With r²SCAN, we obtain for the (10-10) surface of Ti2Si [P63/mmc] (15.2 Å film) a surface energy per unit area of 2.49 J/m2. Calculations on a Zr4TaC4(100) slab [I4/m, #87] (14.5 Å film) with SevenNet-0 (machine-learned potential) yield a surface energy per unit area of 1.89 J/m2. With r2SCAN+D3(BJ), we obtain for a Cd3SnSe4(100) slab [I-42m, #121] (9.4 Å film) (remark: doubtful: it includes the strain energy of another functional's geometry) a surface energy per unit area of 0.74 J/m2. Calculations on a MnFe2Ni(100) slab [I4/mmm, #139] (3.5 Å film) with GGA-PBEsol yield a surface energy per unit area of 2.90 J/m2. With PET-MAD-S 1.6 (machine-learned potential), we obtain for a Sc4ZrN4(101) slab [I4/m, #87] (11.4 Å film) a surface energy per unit area of 2.12 J/m2. Calculations on the (100) surface of CdHgZnS3 [P21] (18.1 Å film) with SevenNet-0 (machine-learned potential) yield a surface energy per unit area of 0.26 J/m2. With r2SCAN+D3(BJ), we obtain for an ordered GaAs0.8Sb0.2(100) slab [I-4m2, #119] (8.1 Å film) (remark: doubtful: it includes the strain energy of another functional's geometry) a surface energy per unit area of 0.80 J/m2. Calculations on a Sc6Al2O(111) slab [Fm-3m, #225] (5.1 Å film) with GGA-PBEsol yield a surface energy per unit area of 1.47 J/m2. Calculations on a GaTaO4(110) slab [C2/m, #12] (7.2 Å film) with MS-PBEl (remark: doubtful: it includes the strain energy of another functional's geometry) yield a surface energy per unit area of 0.61 J/m2. Calculations on a VAu(100) slab [P21/m, #11] (10.9 Å film) with PET-OMat-S (machine-learned potential) yield a surface energy per unit area of 1.25 J/m2. Calculations on an YCuAs2(100) slab [I4/mmm, #139] (9.6 Å film) with GAM (remark: doubtful: it includes the strain energy of another functional's geometry) yield a surface energy per unit area of 0.91 J/m2. Calculations on a Li2TeF6(10-11) slab [P-31m, #162] (9.6 Å film) with r²SCAN yield a surface energy per unit area of 0.24 J/m2. Calculations on the (110) surface of CsUAuTe3 [Cmcm] (8.4 Å film) with LDA (remark: doubtful: it includes the strain energy of another functional's geometry) yield a surface energy per unit area of 0.47 J/m2. With rev-vdW-DF2, we obtain for an Au2Ga2Sn(0001) slab [P63/mmc, #194] (6.4 Å film) (remark: doubtful: it includes the strain energy of another functional's geometry) a surface energy per unit area of 0.78 J/m2. With HSE12s, we obtain for a NbNi2Sn(110) slab [Fm-3m, #225] (6.5 Å film) (remark: doubtful: it includes the strain energy of another functional's geometry) a surface energy per unit area of 1.89 J/m2. Calculations on a Ta2Mn(001) slab [I4/mmm, #139] (19.3 Å film) with GGA-PBEsol yield a surface energy per unit area of 3.36 J/m2. With GGA-PBEsol, we obtain for the (10-11) surface of Ni3Sn2 [R-3m] (13.2 Å film) a surface energy per unit area of 1.29 J/m2. With WC, we obtain for a Sc2RhPd(110) slab [P4/mmm, #123] (11.3 Å film) (remark: doubtful: it includes the strain energy of another functional's geometry) a surface energy per unit area of 1.49 J/m2. With HSE06, we obtain for an ordered Cd0.5Zn0.5S(100) slab [Pmn21, #31] (5.9 Å film) a surface energy per unit area of 0.39 J/m2. With mBEEF, we obtain for a TiCoNi4Al4(010) slab [Cm, #8] (4.1 Å film) (remark: doubtful: it includes the strain energy of another functional's geometry) a surface energy per unit area of 1.95 J/m2. With LDA, we obtain for a GaAlS3(010) slab [Pnma, #62] (7.1 Å film) (remark: doubtful: it includes the strain energy of another functional's geometry) a surface energy per unit area of 0.67 J/m2. Calculations on the (100) surface of SrMgTiPt2 [I-4m2] (6.4 Å film) with GGA-PBEsol yield a surface energy per unit area of 1.24 J/m2. Calculations on a Mg3Ir2PdIn3(10-10) slab [P-62m, #189] (13.3 Å film) with r²SCAN yield a surface energy per unit area of 1.32 J/m2. Calculations on a BaIrGa2(10-10) slab [P63/mmc, #194] (3.7 Å film) with SevenNet-l3i5 (machine-learned potential) yield a surface energy per unit area of 0.91 J/m2. Calculations on a BaAg2Sb2(110) slab [P4/nmm, #129] (9.5 Å film) with r2SCAN+SOC yield a surface energy per unit area of 0.63 J/m2. With r2SCAN+D4+SOC, we obtain for the (100) surface of Ba2HgSbBi [Cmc21] (9.8 Å film) (remark: doubtful: it includes the strain energy of another functional's geometry) a surface energy per unit area of 0.60 J/m2. Calculations on a Ba5Mg4In4(101) slab [C2/m, #12] (9.4 Å film) with r2SCAN+SOC (remark: doubtful: it includes the strain energy of another functional's geometry) yield a surface energy per unit area of 0.47 J/m2. Calculations on an Ir3Zn2(10-11) slab [R-3m, #166] (9.4 Å film) with LDA (remark: doubtful: it includes the strain energy of another functional's geometry) yield a surface energy per unit area of 2.63 J/m2. With PET-OMat-S (machine-learned potential), we obtain for the (10-10) surface of Sc4PdCu2Ga [R-3m] (5.3 Å film) a surface energy per unit area of 1.32 J/m2. With GGA-PBEsol, we obtain for an ordered Ba0.5Sr0.5(110) slab [Fd-3m, #227] (10.1 Å film) a surface energy per unit area of 0.36 J/m2. With r²SCAN, we obtain for a PdCuZnAl(110) slab [F-43m, #216] (6.3 Å film) a surface energy per unit area of 1.36 J/m2. With HSE06, we obtain for a Ti6AuAs2(10-10) slab [P-62m, #189] (12.1 Å film) (remark: doubtful: it includes the strain energy of another functional's geometry) a surface energy per unit area of 2.10 J/m2.